DFT results

TaPt in Pmma, uniaxial strain ε = -1% along [001] by r²SCAN => maximum distance from Ta to its first-shell neighbors 2.951 Å, average transverse strain 0.284 %
Pb2HgSn3Se6 in C2/m, -3% uniaxial strain along [010], other dimensions held by r²SCAN (remark: without LO-TO splitting) => highest optical phonon frequency at Γ 177 cm^-1
Na2LiInBr2Cl4 in P1 by GGA-PBEsol => static εr 6.7
NiAs-type ScTe in P63/mmc, +3% uniaxial strain along [11-20], other dimensions held by r²SCAN (remark: without LO-TO splitting) => highest optical phonon frequency at Γ 203 cm^-1
ilmenite-type zinc metagermanate by r²SCAN => average lattice thermal conductivity at 300 K 11.14 W/m·K, phonon thermal conductivity perpendicular to the c-axis at 300 K 12.47 W/m·K, lattice thermal conductivity in the c direction at 300 K 8.486 W/m·K, lattice thermal conductivity (κxx + κyy + κzz)/3 at 300 K with one isotope per element 11.36 W/m·K
NaLiSrBr4 in Cm, at a pressure of 1 GPa by HSE => volume 30.3 Å³ per atom
MoGeO2 in R-3m, -3% uniaxial strain along [11-20] by GGA-PBEsol (remark: without LO-TO splitting) => highest optical phonon frequency at Γ 591 cm^-1
Ga2NP in R3m, uniaxial strain ε = -1% along [1-100] by GGA-PBEsol (remark: doubtful) => ρ(300 K) 48.7 μΩ cm
CuCN2 in P21/c by rVV10 => calculated density 4.049 g cm⁻³, ⟨dNN⟩ 1.445 Å, lattice parameter a 5.145 Å, lattice parameter b 6.516 Å, c lattice constant 5.520 Å, β (conventional cell) 113.4 deg
Hf2CO in P4/nmm by LAK (remark: doubtful: it relaxed to a cell whose proportions differ from the given one's by over 8%) => volume 13.0 Å³ per atom
Cu2C4N2H4IBr in P1 by HSE06+D3 => calculated density 3.308 g cm⁻³, ⟨dNN⟩ 1.468 Å, lattice parameter a 4.061 Å, lattice parameter b 7.058 Å, c lattice constant 7.993 Å, average bond length from Br to its 3 closest atoms 2.513 Å
Sr2SiAl7 in P-4m2 by SevenNet-0 (machine-learned potential) => volume 22.0 Å³ per atom
Na2PbGeBr6 in R3, at a pressure of 3 GPa by GGA-PBEsol => volume 27.7 Å³ per atom
YAlCO in P63mc by HSE => calculated min. direct gap 3.131 eV, reciprocal of the direction-averaged inverse hole effective mass 0.600 m_0, Voigt–Reuss–Hill shear modulus 110.0 GPa, VRH Young's modulus 269.9 GPa, elastic constant C11 310.2 GPa, elastic constant C12 81.10 GPa
KNaPb2Br6 in R3, uniaxial strain ε = +2.4% along [1-100] by GGA-PBEsol => static εr 16.2
Li3Cu in Pmm2 by HSE => volume 15.5 Å³ per atom